Calculated properties

1. Si(100)-(2×1), with one OH and one H on each dimer, and every OH on the same side of the row, recoil ejection of Si(OH) from the surface, kick along the outward normal to the group Si(OH) as a whole, which has 3 Si-Si bonds to the surface and whose Si lies 2.04 Å below the highest atom, 1.18 nm² cell at 0 K: HSE06 on r2SCAN geometries (remark: the same calculation in r2SCAN missed its lab check on differences between elements' cohesive energies) ΔE for removal of neutral Si(OH) to infinity (all atoms frozen) 6.40 eV